{"formula": "Cs2ThBrCl4I", "sg": "I4mm", "xc": "HSE06", "remark": "doubtful: it includes the strain energy of another functional's geometry", "enthalpy of mixing ΔH_mix from the I4mm end members Cs2ThBr5I and Cs2ThCl5I [meV atom⁻¹]": -1.095}